Calculated properties

formula & system & functional & remark & shortest bond length Al-O [Å] & longest bond length Al-O [Å] & bond length Al-F (to the adsorbate) [Å] \\
\hline
bare (0001) surface of α-Al2O3 & surface Al atom (bonded to 3 O, and to F of the adsorbate; 0.6 Å above the adsorbate-free surface's top heavy atom) beside intact adsorbed MoF6, coverage = 0.73/nm2 & r2SCAN+rVV10 & partly dissociated, with a bond stretched by over 18%; at best metastable, as a reacted form is lower; a bond of the surface opens & 1.69 & 1.92 & 1.72 \\